At the r2SCAN+SOC level, the (110) surface of Nb2CN [Cmc21] (8.2 Å film) shows a density of states within about 0.2 eV of the Fermi energy of 0.495 states/eV per atom. At the r2SCAN level, a cobalt-on-nickel substitution (site 3 of 3) in Mn₂Ni₅Ge [Pbam] (1-in-20 replacement) shows a lattice parameter a of 5.026 Å, a cell length b of 9.978 Å, a unit-cell edge length c of 3.710 Å, a ⟨d_NN⟩ (dopant site, 12-fold coordination) of 2.546 Å and a change in average atomic volume of 0.044 %. According to r2SCAN, the (110) surface of Ga8Sn [I4/mmm] (12.3 Å film) has an E_vac − E_F of 4.38 eV. At the HSE06 level, a neutral Ga vacancy (4-fold site) in Ba2CuGa3Al4 [P-4m2] (30-atom cell, from the pure elements) (remark: doubtful: it includes the strain energy of another functional's geometry) shows a formation enthalpy of 1.55 eV. According to vdW-DF-cx, a phosphorus-on-carbon substitution (next to 3 Hf and 3 Zr) in Hf₂Zr₃C₂N₃ [R3m] (1-in-8 replacement) (remark: doubtful: it includes the strain energy of another functional's geometry) has a substitutional energy of 1.23 eV. At the r2SCAN+SOC level, a neutral Al vacancy (next to 2 Al, 2 As and 4 P) in Al2PAs [C2/m] (32-atom cell, from the pure elements) (remark: doubtful: it includes the strain energy of another functional's geometry) shows a formation enthalpy of 1.77 eV. According to PBEsol, CsMoO₃(110) [P2₁/m] (8.0-Å-thick slab) has a CBM depth below vacuum of 2.61 eV. According to PET-MAD-S 1.6 (machine-learned potential), AcGaF₆(112̄0) [R3̄m] (10.7-Å-thick slab) has a specific surface energy of 0.44 J/m². According to r2SCAN, a sodium-on-strontium substitution in SrY₂O₄ [Cmcm] (25% Na substitution) has a M_tot per cell of 1 Bohr magnetons and a highest spin magnetic moment among all atomic sites of 0.135 Bohr magnetons. At the HSE06 level, Ga₆AlSb₇ [Imm2] shows a theoretical largest eigenvalue gap in the neighborhood of the Fermi level of 0.918 eV and a theoretical gap between the highest occupied and lowest unoccupied levels of 0.918 eV. At the r2SCAN+D3(BJ) level, a two-dimensional structure of TiTe₅ [Cmcm] (2 ML) shows a density of states within about 0.2 eV of the Fermi energy of 0.116 states/eV per atom. At the HSE06 level, BaLaNiRuO₆(100) [I4̄] (5.5-Å-thick slab) (remark: doubtful: the run may have ended in a false, metastable or unconverged electronic or spin state) shows an ionization energy of 5.67 eV. According to r2SCAN, La2SSe2 [Cmcm] has an E_f of -2.40 eV per atom. At the MGGAC level, the (110) surface of K2IrCl2Br4 [C2/m] (11.5 Å film) shows a highest spin magnetic moment among all atomic sites of 0.709 Bohr magnetons. At the WC level, a mercury-on-copper substitution in delafossite YCuO₂ [R3̄m] (1-in-7 replacement) shows a M_tot per cell of 0.926 Bohr magnetons and a highest spin magnetic moment among all atomic sites of 0.311 Bohr magnetons. According to WC, HgMg2SeSTe [Cm] (remark: doubtful: it includes the strain energy of another functional's geometry) has an E_f of -0.90 eV per atom. According to PBEsol, Zr₃TiVN₅(010) [Imm2] (4.4-Å-thick slab) (remark: not the ground state) has a theoretical VBM–CBM gap of 0.00 eV. According to r2SCAN, Sc₆GeTe₅(010) [C2/m] (6.1-Å-thick slab) has a density of states within about 0.2 eV of the Fermi energy of 0.566 states/eV per atom. According to PBEsol, Fe₃Co₃Ni(112̄0) [R3m] (6.2-Å-thick slab) has a magnetic moment of 2.00 μ_B/atom. According to PBEsol, Ta₂MoSi₂(100) [P4/mbm] (9.8-Å-thick slab) has an E_vac − E_F of 4.53 eV. According to WC, SrYZn₂Ga₂(112̄0) [P3̄m1] (8.9-Å-thick slab) has an E_vac − E_F of 3.56 eV. At the PBEsol level, HfV₂Ga₄(101) [I4/mmm] (16.0-Å-thick slab) shows a density of states within about 0.2 eV of the Fermi energy of 0.602 states/eV per atom. At the MS-B86bl level, Ni₄AgS₈(001) [F4̄3m] (9.6-Å-thick slab) shows an E_vac − E_F of 5.40 eV. At the HSE06 level, a neutral Ru vacancy (site 1 of 2) in Ti6Ru7Al16 [Fm-3m] (29-atom cell, from the pure elements) (remark: doubtful: it includes the strain energy of another functional's geometry) shows a formation enthalpy of 1.74 eV. According to r2SCAN+D4, neutral interstitial indium in SrInBi₂ [P4/mmm] (32-atom cell, chemical potentials of the pure elements) has a formation enthalpy of 0.51 eV. At the HSE06 level, a neutral molybdenum vacancy in Chevrel-phase YMo₆Se₈ (30-atom cell, chemical potentials of the pure elements) (remark: doubtful: it includes the strain energy of another functional's geometry) shows a formation enthalpy of 2.52 eV. According to HSE06, ZrTi₄Ir(100) [C2/m] (16.1-Å-thick slab) has an E_vac − E_F of 3.50 eV. At the N12 level, a neutral iridium vacancy (next to 8 Al, 2 Co and 4 Ir) in IrRhCoAl₃ [Pmm2] (calculated in a cell of 48 atoms) shows a density of states within about 0.4 eV of the Fermi energy of 0.348 states/eV per atom and a highest spin magnetic moment among all atomic sites of 0.001 Bohr magnetons. According to PBEsol, a copper-on-manganese substitution in TiMnAl₂ [P4/mmm] (1-in-8 replacement) has a lattice parameter a of 2.778 Å, a unit-cell edge length c of 7.373 Å, a ⟨d_NN⟩ (dopant site, 12-fold coordination) of 2.646 Å and a change in average atomic volume of 0.014 %. At the HSE06+D3(BJ) level, a sheet of WSSe [Pnma] (2 layers) shows a CBM depth below vacuum of 3.58 eV. At the PBEsol level, a gold-on-germanium substitution in Sr₂GeAsSb [P1̄] (1-in-6 replacement) shows a substitutional energy of -0.63 eV. At the LDA level, the (100) surface of RbAuSeS2 [C2/c] (12.1 Å film) shows an ionization energy of 4.88 eV.